orthorhombic GaPtMgCa (#38) by r²SCAN → mean Bader charge (Ca) 1.36 e, mean Bader charge (Mg) 1.39 e, mean Bader charge (Pt) -2.39 e, mean Bader charge (Ga) -0.36 e
monoclinic HfAc₂Rb₂Se₆ (#12) by r2SCAN+rVV10 → mean Bader charge (Rb) 0.81 e, mean Bader charge (Ac) 1.99 e, mean Bader charge (Hf) 2.15 e, mean Bader charge (Se) -1.29 e
tetragonal AlZrIr₂ (#139) by r²SCAN → mean Bader charge (Ir) -1.84 e, mean Bader charge (Zr) 1.80 e, mean Bader charge (Al) 1.89 e
orthorhombic La₃CBi (#65) by r2SCAN+rVV10 → mean Bader charge (La) 1.22 e, mean Bader charge (C) -1.99 e, mean Bader charge (Bi) -1.68 e
Y8IrGa2 (C2/m) by r²SCAN → mean Bader charge (Y) 1.04 e, mean Bader charge (Ir) -3.42 e, mean Bader charge (Ga) -2.44 e
PbHf(AsO4)2 (C2/m) by r²SCAN → mean Bader charge (Pb) 1.56 e, mean Bader charge (Hf) 2.81 e, mean Bader charge (As) 2.86 e, mean Bader charge (O) -1.26 e
orthorhombic PdBa₃Na₂ (#65) by r²SCAN → mean Bader charge (Na) -0.24 e, mean Bader charge (Ba) 0.76 e, mean Bader charge (Pd) -1.79 e
tetragonal AlGaY₂C (#123) by r²SCAN → mean Bader charge (Y) 1.62 e, mean Bader charge (Ga) -1.74 e, mean Bader charge (Al) 1.40 e, mean Bader charge (C) -2.89 e